Q: What does GGA-PBEsol give for AlGaMgO4 (Imma) (+3% equibiaxial strain in (001))?
A: The computed minimum direct band gap is 3.588 eV.

Task: estimate the revPBE result for a two-dimensional structure of MoO2 (molybdenum(IV) oxide).
Answer: ionization energy 6.65 eV

Task: estimate the GGA-PBEsol result for GeHf2SiTe2 (P-4m2) ((001) plane strained biaxially by +3%, remaining dimensions unchanged).
Answer: nearest-neighbor distance averaged over all atoms 2.828 angstrom, minimum distance from Si to its nearest neighbors 2.696 angstrom and distance from Si to its farthest first-shell neighbor 2.831 angstrom

Task: estimate the GGA-PBE result for IrRu (P-6m2).
Answer: volume 14.1 Å³ per atom

Q: What does GGA-PBEsol give for Fe3MoO12Sr4 (P4/mmm) (under uniaxial strain of +3% in the [100] direction, other dimensions fixed)?
A: The net magnetization is 0.53 μ_B/atom.

Q: What does SevenNet-0 (machine-learned potential) give for Cd2MgSe8Zn5 (P3m1)?
A: The formation energy per atom is -0.75 eV atom⁻¹.

Task: estimate the PW91 result for a two-dimensional structure of PTe2TiZr.
Answer: electronic density of states near the Fermi level (within about 0.2 eV) 0.465 states/eV per atom

Q: What does PET-OMAD-S+D3(BJ) (machine-learned potential) give for Mg4SSe2Te (Pmm2)?
A: The K_0 is 48 GPa.